Computed values

formula	symmetry	case	theory	remark	r²SCAN barrier height ΔE‡ for dissociating adsorbed H$_{2}$ [eV]	adsorption energy ΔE$_{ads}$ of H$_{2}$ dissociated into neighboring fragments, calculated with r2SCAN [eV]	r2SCAN transition-state energy for H$_{2}$ dissociation [eV]
LiPd$_{2}$ScTe$_{2}$	P$\bar{4}$m2	(110) facet	r2SCAN	on (110), next to Pd	0.20	-0.11	-0.05